First-principles data

## La3FeAl3Si2 (#157), neutral V_Al defect, 27-atom simulation cell
DFT-r2SCAN results
density of states within about 0.4 eV of the Fermi level: 0.456 states/eV per atom
spin polarisation near the Fermi level: -5.06 %
net spin moment of the cell: 6.477 μB
largest spin moment on one atom: 2.582 μB

## Au5Cu7 (C2/m), neutral Cu vacancy (site 3 of 4), 36-atom cell, Cu-rich
DFT (LDA) results
remark: doubtful: it includes the strain energy of another functional's geometry
formation energy: 1.45 eV